Relaxed structures from a DFT study of SiH3(NMe2) adsorbed on fluorinated wurtzite ZnO(0001), with 5.6 bridging F per nm²

They can include metastable forms and reference structures, such as a clean host or a free molecule. Learned potentials proposed many of the starting structures, and made any amorphous part.

A slab (C2F6H15NO48SiZn48), relaxed in r2SCAN+rVV10 with the first 54 atoms held:
121
Lattice="11.174 0 0 -5.587 9.677 0 0 0 32" pbc="T T F"
H 0.863 1.576 5
H 6.45 1.576 5
H 0.863 4.802 5
H 6.45 4.801 5
H 0.863 8.027 5
H 6.45 8.027 5
O 0.86 1.577 5.964
O 6.447 1.577 5.964
O 3.672 3.197 5.997
O 9.259 3.197 5.997
O 0.86 4.803 5.964
O 6.447 4.803 5.964
O -1.915 6.423 5.997
O 3.672 6.423 5.997
O 0.86 8.028 5.964
O 6.447 8.029 5.964
O -1.915 9.648 5.997
O 3.672 9.649 5.997
Zn 4.475 1.585 6.592
Zn 10.062 1.585 6.592
Zn 1.898 3.19 6.626
Zn 7.486 3.19 6.626
Zn -1.112 4.81 6.592
Zn 4.475 4.81 6.592
Zn -3.688 6.416 6.626
Zn 1.899 6.416 6.626
Zn -1.112 8.036 6.592
Zn 4.475 8.036 6.592
Zn -3.688 9.642 6.626
Zn 1.898 9.642 6.626
O 4.606 1.587 8.586
O 10.193 1.587 8.586
O 1.752 3.179 8.559
O 7.339 3.179 8.559
O -0.981 4.812 8.586
O 4.606 4.812 8.586
O 1.752 6.405 8.559
O 7.339 6.405 8.559
O -0.981 8.038 8.586
O 4.606 8.038 8.586
O -3.836 9.63 8.559
O 1.752 9.63 8.559
Zn 3.638 3.2 9.166
Zn 9.225 3.2 9.166
Zn -1.949 6.425 9.166
Zn 3.638 6.425 9.166
Zn -1.949 9.651 9.166
Zn 3.638 9.651 9.166
Zn 0.864 1.565 9.272
Zn 6.451 1.565 9.272
Zn 0.864 4.791 9.272
Zn 6.451 4.79 9.272
Zn 0.864 8.016 9.272
Zn 6.451 8.016 9.272
O 9.178 0.002 11.15
O 3.612 3.215 11.136
O 9.204 3.163 11.136
O -1.978 6.365 11.119
O 3.655 6.447 11.142
O -1.989 9.602 11.135
O 6.428 1.568 11.204
O 0.89 4.832 11.233
O 6.483 4.784 11.202
O 0.849 8.023 11.216
O 6.448 8.027 11.223
O 0.876 1.59 11.262
Zn 4.532 1.564 11.69
Zn -1.03 4.77 11.748
Zn 4.601 4.817 11.734
Zn -1.052 7.971 11.746
Zn 10.138 1.586 11.829
Zn 4.556 8.087 11.766
Zn 1.803 3.222 11.896
Zn 7.375 3.166 11.897
Zn 7.382 6.399 11.895
Zn 1.833 6.457 11.873
Zn -3.801 9.622 11.901
Zn 1.755 9.643 11.893
O 4.407 1.53 13.622
O -0.952 4.657 13.686
O 4.645 4.834 13.673
O -1.14 7.849 13.679
O 4.529 8.208 13.723
O 10.174 1.593 13.803
O 7.343 3.062 13.835
O 7.377 6.425 13.833
O 1.845 3.308 13.931
O 1.936 6.528 13.86
O -3.81 9.613 13.912
O 1.644 9.621 13.856
Zn 3.784 3.232 14.303
Zn 0.84 4.982 14.326
Zn 3.837 6.471 14.291
Zn -1.894 9.529 14.291
Zn 9.088 0.035 14.423
Zn 0.896 1.633 14.357
Zn 6.343 7.964 14.447
Zn 6.199 1.556 14.456
Zn 9.182 3.206 14.498
Zn -1.925 6.203 14.478
Zn 0.649 7.999 14.502
Zn 6.465 4.765 14.629
F 5.321 3.107 15.646
F -0.038 6.335 15.636
F -0.386 9.53 15.643
F 8.335 4.75 15.688
F 5.37 6.502 15.657
H 0.763 1.841 16.078
H -1.275 2.488 16.251
F -5.381 9.398 16.293
N 8.998 0.306 16.489
H 7.832 2.099 16.474
H 6.915 0.59 16.746
Si -0.571 1.17 16.7
H 4.101 7.991 16.804
C 7.851 1.116 16.949
H 2.329 8.2 16.863
C 3.296 8.647 17.124
H 7.905 1.288 18.03
H -0.316 1.348 18.146
H 3.327 8.735 18.216
